Crystal  Space group  Theory  Volume [Å³/atom]
NbAg2RbSe4  C2/m, #12  r2SCAN meta-GGA  30
Li3OI  P63/mmc, #194  DFT (PBE)  18
LiBaSeF  P4/nmm  r2SCANh  22
Al2Rb2Sb2O7  P-3m1, #164  r2SCAN meta-GGA  18